Calculated properties

We ran rev-vdW-DF2 on the AlHF adsorbate on the Al/Rh-terminated RhAl(110) facet (remark: a bond is so stretched that an adsorbate may be little more than its pieces) and found that its minimum bond length from adsorbed-species aluminum to surface rhodium is 2.38 Å, its shortest Al(adsorbate)–Al(surface) bond length is 2.92 Å, its minimum bond length from adsorbed-species hydrogen to surface rhodium is 1.64 Å and its adsorbate Al–F bond length is 1.66 Å.